DFT results

| Compound | Space group | System | Method | Remark | Surface energy σ [J/m²] |
|---|---|---|---|---|---|
| Mo₂RuTi₂ | I4/mmm, no. 139 | (110) slab, thickness t = 6.5 Å | rMS-RPBEl | doubtful: it includes the strain energy of another functional's geometry | 2.7 |
| disodium peroxide | Immm, no. 71 | (100) slab, thickness t = 12.5 Å | r²SCAN | - | 0.7 |
| MgHfZn2 | Fm-3m | (110) surface, 4.6 Å film | GGA-PBEsol | - | 1.3 |
| Cd₃S₂Se | Cc, no. 9 | (010) slab, thickness t = 3.6 Å | PET-MAD-S 1.6 (machine-learned potential) | - | 0.3 |
| Ge₂MgSrZn | I4̄m2, no. 119 | (100) slab, thickness t = 6.6 Å | SG4 | doubtful: it includes the strain energy of another functional's geometry | 1.0 |
| Nb₃Ta₅ | P4/mmm, no. 123 | (110) slab, thickness t = 11.6 Å | r²SCAN | - | 2.4 |
| AgCl₇Rb₂ | C2/m, no. 12 | (010) slab, thickness t = 6.9 Å | HSE | - | 0.1 |
| AlCoIr₂ | P3m1, no. 156 | (112̄0) slab, thickness t = 8.1 Å | HSE | doubtful: it includes the strain energy of another functional's geometry | 2.2 |
| SrRuAgP | P4/nmm | (100) surface, 4.0 Å film | LDA | doubtful: it includes the strain energy of another functional's geometry | 1.4 |
| AgScTe₂ | P4̄2₁m, no. 113 | (001) slab, thickness t = 9.1 Å | HISS+SOC | doubtful: it includes the strain energy of another functional's geometry | 0.3 |
| PoSe₃ | Im3̄m, no. 229 | (001) slab, thickness t = 11.7 Å | r²SCAN | doubtful: the k-mesh, or the interpolation on it, may be too coarse | 0.1 |
| Zr4Al | I4/m | (001) surface, 6.4 Å film | r2SCAN+rVV10 | doubtful: it includes the strain energy of another functional's geometry | 1.8 |
| dicopper tin trisulfide | Cmc2₁, no. 36 | (110) slab, thickness t = 11.4 Å | r2SCAN+D3(BJ) | doubtful: it includes the strain energy of another functional's geometry | 0.6 |
| In₃Ir | Pnma, no. 62 | (100) slab, thickness t = 11.2 Å | SG4 | doubtful: it includes the strain energy of another functional's geometry | 1.3 |
| PtPd2Cu | Cmcm | (001) surface, 7.6 Å film | HSE | doubtful: it includes the strain energy of another functional's geometry | 1.6 |
| PPd₂ | Cmc2₁, no. 36 | (110) slab, thickness t = 7.9 Å | GGA-PBEsol | doubtful: the cells may differ in a second way, such as a distortion that only some of them made, so their differences needn't come from the stated change | 1.3 |